| Formula | Symmetry | System | Method | Remark | Specific surface energy [J/m^2] |
|---|---|---|---|---|---|
| Ba7Cr(O2)8 | Cm | (100) surface | DFT (r2SCAN) | perhaps lowered by a distortion | 0.19 |
| Cd3MgTe4 (124) surface | Amm2 | - | DFT (r2SCAN) | - | 0.30 |
| MgTi2Ir3 | P-3m1 | (01-12) surface | DFT (r2SCAN) | - | 1.91 |
| Pt3Er5 (10-10) surface | P63/mcm | - | DFT (r2SCAN) | - | 1.24 |
| AuGeTe (0001) surface | P-3m1 | - | r²SCAN+D4 | - | 0.14 |
| ZnIr2Ho2 (011) surface | Immm | - | DFT (r2SCAN) | - | 1.56 |
| YNaS4 (001) surface | P4/nbm | - | r²SCAN+rVV10 | - | 0.54 |
| SnZnCuAgTe4 (211) surface | I-4 | - | DFT (r2SCAN) | - | 0.35 |
| In2Pd2Y (111) surface | P21/m | - | DFT (r2SCAN) | - | 1.11 |
| NbTa4Ge3 (101) surface | I4/mcm | - | DFT (r2SCAN) | - | 2.29 |
| Ta5Ge2As (101) surface | I4/mcm | - | DFT (r2SCAN) | - | 1.83 |
| Ca3SbN | Pm-3m | (211) surface | DFT (r2SCAN) | - | 1.07 |
| AlRh3Y2 (01-15) surface | R-3m | - | r²SCAN+rVV10 | - | 2.02 |
| Zn2PtHf (110) surface | Cmcm | - | DFT (r2SCAN) | - | 1.53 |
| YCu2Sb2 | Cmcm | (150) surface | DFT (r2SCAN) | perhaps lowered by a distortion | 0.78 |
| Zn2CaP2 (0001) surface | P-3m1 | - | r²SCAN+rVV10 | - | 0.73 |